formula & symmetry & theory & remark & result \\
\hline
CoRu$_5$Ta$_2$ & P4/mmm & PBEsol & - & single-crystal elastic constant C33 401.8 GPa; single-crystal elastic constant C44 188.9 GPa; Poisson's ratio (Hill) 0.304 \\
Cu$_2$TaTi$_3$ & P4/mmm & r2SCAN & doubtful: this method may have relaxed the cell to another structure than the given one & single-crystal elastic constant C33 158.5 GPa; single-crystal elastic constant C44 70.21 GPa \\
LaNbSi3 & P63/mmc & PBEsol & - & single-crystal elastic constant C33 219.0 GPa; single-crystal elastic constant C44 82.19 GPa; Poisson's ratio (Hill) 0.225; polycrystalline longitudinal sound velocity 6.536 km/s; polycrystalline transverse sound velocity 3.895 km/s; elastic-constant Debye temperature T$_D$ 481.2 K \\
Ru$_3$Ta$_2$La & P4/mmm & PBEsol & - & single-crystal elastic constant C33 315.5 GPa; single-crystal elastic constant C44 46.58 GPa; Poisson's ratio (Hill) 0.315; polycrystalline longitudinal sound velocity 4.652 km/s; polycrystalline transverse sound velocity 2.416 km/s; elastic-constant Debye temperature T$_D$ 310.2 K \\
AlZrHf & P6$_3$/mmc & PBEsol & - & single-crystal elastic constant C33 200.7 GPa; single-crystal elastic constant C44 63.33 GPa; maximum zone-centre vibrational frequency of the computational cell 300.5 cm⁻¹; ΔE$_{mix}$ vs. P63/mmc Zr$_2$Al and P63/mmc Hf$_2$Al 9.224 meV per atom; Poisson's ratio (Hill) 0.277; polycrystalline longitudinal sound velocity 4.822 km/s \\
Bi$_2$ZrHf$_3$P$_2$ & P3m1 & PBEsol & - & single-crystal elastic constant C33 195.9 GPa; single-crystal elastic constant C44 110.5 GPa; Poisson's ratio (Hill) 0.263 \\
CaSr$_2$As$_2$O$_8$ & R$\bar{3}$m & PBEsol & - & single-crystal elastic constant C33 221.5 GPa; single-crystal elastic constant C44 28.53 GPa; maximum zone-centre vibrational frequency of the computational cell 900.8 cm⁻¹; Poisson's ratio (Hill) 0.314; polycrystalline longitudinal sound velocity 5.633 km/s; polycrystalline transverse sound velocity 2.932 km/s \\
YIn6 & P4/nbm & PBEsol & - & single-crystal elastic constant C33 119.4 GPa; single-crystal elastic constant C44 17.47 GPa; Poisson's ratio (Hill) 0.333; polycrystalline longitudinal sound velocity 3.370 km/s; polycrystalline transverse sound velocity 1.688 km/s; elastic-constant Debye temperature T$_D$ 191.2 K \\
CoFeCaC$_2$ & I$\bar{4}$m2 & PBEsol & - & single-crystal elastic constant C33 185.6 GPa; single-crystal elastic constant C44 42.14 GPa; Poisson's ratio (Hill) 0.252 \\
RhCu4Ag4 & I4/mmm & PBEsol & - & single-crystal elastic constant C33 196.2 GPa; single-crystal elastic constant C44 65.77 GPa; maximum zone-centre vibrational frequency of the computational cell 217.6 cm⁻¹; ΔE$_{mix}$ vs. I4/mmm RhCu$_8$ and I4/mmm RhAg$_8$ 96.79 meV per atom; Poisson's ratio (Hill) 0.364; polycrystalline longitudinal sound velocity 4.522 km/s \\
Zn$_2$Ag$_8$SrBa & P$\bar{6}$m2 & HSE06 & - & single-crystal elastic constant C33 98.22 GPa; single-crystal elastic constant C44 19.34 GPa; maximum zone-centre vibrational frequency of the computational cell 185.0 cm⁻¹; ΔE$_{mix}$ vs. P$\bar{6}$m2 SrAg$_4$Zn and P$\bar{6}$m2 BaAg$_4$Zn -0.326 meV per atom; Poisson's ratio (Hill) 0.326; polycrystalline longitudinal sound velocity 3.356 km/s \\
Ir$_3$YB$_2$ & P6/mmm & PBEsol & - & single-crystal elastic constant C33 372.8 GPa; single-crystal elastic constant C44 136.6 GPa; Poisson's ratio (Hill) 0.274; polycrystalline longitudinal sound velocity 5.626 km/s; polycrystalline transverse sound velocity 3.141 km/s; elastic-constant Debye temperature T$_D$ 440.6 K \\
NbHfCN & P4mm & PBEsol & - & single-crystal elastic constant C33 620.0 GPa; single-crystal elastic constant C44 133.9 GPa; Poisson's ratio (Hill) 0.245 \\
CoMoAs2 & P63/mmc & PBEsol & - & single-crystal elastic constant C33 353.8 GPa; single-crystal elastic constant C44 150.6 GPa; Poisson's ratio (Hill) 0.276; polycrystalline longitudinal sound velocity 6.169 km/s; polycrystalline transverse sound velocity 3.434 km/s; elastic-constant Debye temperature T$_D$ 466.6 K \\
In$_6$AuCuPt$_4$La$_6$ & P$\bar{6}$2m & PBEsol & - & single-crystal elastic constant C33 125.9 GPa; single-crystal elastic constant C44 49.61 GPa; maximum zone-centre vibrational frequency of the computational cell 175.9 cm⁻¹; ΔE$_{mix}$ vs. P$\bar{6}$2m La$_3$Pt$_2$CuIn$_3$ and P$\bar{6}$2m La$_3$Pt$_2$AuIn$_3$ 0.971 meV per atom; Poisson's ratio (Hill) 0.327; polycrystalline longitudinal sound velocity 3.700 km/s \\
RhRuZr$_4$ & P4/mmm & PBEsol & - & single-crystal elastic constant C33 202.7 GPa; single-crystal elastic constant C44 66.88 GPa; Poisson's ratio (Hill) 0.310; polycrystalline longitudinal sound velocity 5.253 km/s; polycrystalline transverse sound velocity 2.756 km/s; elastic-constant Debye temperature T$_D$ 346.6 K \\
Al$_2$Ag$_4$Mg & R$\bar{3}$m & PBEsol & - & single-crystal elastic constant C33 65.70 GPa; single-crystal elastic constant C44 19.40 GPa; Poisson's ratio (Hill) 0.341; polycrystalline longitudinal sound velocity 3.987 km/s; polycrystalline transverse sound velocity 1.958 km/s; elastic-constant Debye temperature T$_D$ 253.2 K \\
HgCd$_2$O$_3$ & R$\bar{3}$m & PBEsol & - & single-crystal elastic constant C33 251.4 GPa; single-crystal elastic constant C44 1.03 GPa; Poisson's ratio (Hill) 0.446 \\
Sn$_3$YLa$_4$ & I4/mcm & PBEsol & - & single-crystal elastic constant C33 79.38 GPa; single-crystal elastic constant C44 17.98 GPa; Poisson's ratio (Hill) 0.304; polycrystalline longitudinal sound velocity 3.586 km/s; polycrystalline transverse sound velocity 1.902 km/s; elastic-constant Debye temperature T$_D$ 203.6 K \\
IrLaMgSi$_2$ & I$\bar{4}$m2 & PBEsol & - & single-crystal elastic constant C33 215.0 GPa; single-crystal elastic constant C44 88.29 GPa; Poisson's ratio (Hill) 0.261; polycrystalline longitudinal sound velocity 5.351 km/s; polycrystalline transverse sound velocity 3.043 km/s; elastic-constant Debye temperature T$_D$ 382.4 K \\
SrMg2InGe & I4mm & PBEsol & - & single-crystal elastic constant C33 90.30 GPa; single-crystal elastic constant C44 37.78 GPa; Poisson's ratio (Hill) 0.211; polycrystalline longitudinal sound velocity 4.468 km/s; polycrystalline transverse sound velocity 2.704 km/s; elastic-constant Debye temperature T$_D$ 304.3 K \\
Rh$_5$W & P$\bar{6}$2m & PBEsol & - & single-crystal elastic constant C33 573.9 GPa; single-crystal elastic constant C44 115.3 GPa; Poisson's ratio (Hill) 0.303; polycrystalline longitudinal sound velocity 5.964 km/s; polycrystalline transverse sound velocity 3.172 km/s; elastic-constant Debye temperature T$_D$ 440.3 K \\
Ni4Cu4Zn & I4/mmm & PBEsol & - & single-crystal elastic constant C33 248.3 GPa; single-crystal elastic constant C44 113.6 GPa; Poisson's ratio (Hill) 0.324; polycrystalline longitudinal sound velocity 5.586 km/s; polycrystalline transverse sound velocity 2.850 km/s; elastic-constant Debye temperature T$_D$ 427.7 K \\
SrScSn & P4/nmm & PBEsol & - & single-crystal elastic constant C33 57.22 GPa; single-crystal elastic constant C44 20.05 GPa; Poisson's ratio (Hill) 0.280; polycrystalline longitudinal sound velocity 3.872 km/s; polycrystalline transverse sound velocity 2.142 km/s; elastic-constant Debye temperature T$_D$ 227.4 K \\
Hg$_2$CdMgS$_4$ & I$\bar{4}$2m & PBEsol & - & single-crystal elastic constant C33 69.77 GPa; single-crystal elastic constant C44 24.50 GPa; Poisson's ratio (Hill) 0.374; polycrystalline longitudinal sound velocity 3.808 km/s; polycrystalline transverse sound velocity 1.710 km/s; elastic-constant Debye temperature T$_D$ 197.7 K \\
GaTi$_2$C & R3m & PBEsol & - & single-crystal elastic constant C33 284.1 GPa; single-crystal elastic constant C44 100.1 GPa; Poisson's ratio (Hill) 0.200 \\
Sc4Ir2Si & R-3m & PBEsol & - & single-crystal elastic constant C33 172.0 GPa; single-crystal elastic constant C44 54.95 GPa; Poisson's ratio (Hill) 0.357; polycrystalline longitudinal sound velocity 4.833 km/s; polycrystalline transverse sound velocity 2.277 km/s; elastic-constant Debye temperature T$_D$ 289.2 K \\
Ga$_2$In$_2$STe$_3$ & R3m & r2SCAN & - & single-crystal elastic constant C33 54.81 GPa; single-crystal elastic constant C44 15.14 GPa; Poisson's ratio (Hill) 0.309; polycrystalline longitudinal sound velocity 3.192 km/s; polycrystalline transverse sound velocity 1.678 km/s; elastic-constant Debye temperature T$_D$ 188.2 K \\
Sc2AlN & P63/mmc & HSE06 & - & single-crystal elastic constant C33 244.3 GPa; single-crystal elastic constant C44 84.39 GPa; Poisson's ratio (Hill) 0.200 \\
W$_2$Zr$_2$C$_3$ & R$\bar{3}$m & PBEsol & - & single-crystal elastic constant C33 484.2 GPa; single-crystal elastic constant C44 123.4 GPa; Poisson's ratio (Hill) 0.279; polycrystalline longitudinal sound velocity 6.488 km/s; polycrystalline transverse sound velocity 3.593 km/s; elastic-constant Debye temperature T$_D$ 514.6 K \\
BiRhS$_2$ & R$\bar{3}$m & PBEsol & - & single-crystal elastic constant C33 205.3 GPa; single-crystal elastic constant C44 6.18 GPa; Poisson's ratio (Hill) 0.393 \\
Al$_7$Cu$_3$Ru$_4$ & P4/mmm & HSE06 & - & single-crystal elastic constant C33 286.0 GPa; single-crystal elastic constant C44 107.2 GPa; Poisson's ratio (Hill) 0.249 \\